formula; system; functional; remark; log10 of the net rate per site in s⁻¹, ignoring competing reactions (150 °C); log10 of the net rate per site in s⁻¹, ignoring competing reactions (250 °C); log10 of the net rate per site in s⁻¹, ignoring competing reactions (350 °C)
a-SiO₂ with an OH site density of 4.1 sites/nm²; "reaction O-[C3H9Si]* + ZnEt2 → O-ZnEt* + [C3H9Si]Et (ZnEt2 = diethylzinc) at a full inhibitor layer of (dimethylamino)trimethylsilane (bound by SiMe3(NMe2) + H* → SiC3H9* + C2H7N; 2.8 per nm²), less one molecule per cell,, 1.45 nm² cell, gas at 10 Pa"; transition-state theory on HSE06-D3(BJ)//r2SCAN+rVV10; "not checked against measurements; one patch of a glass that a learned potential made; the slab has a lower form; with estimated vibrations"; -19.9; -16.3; -13.8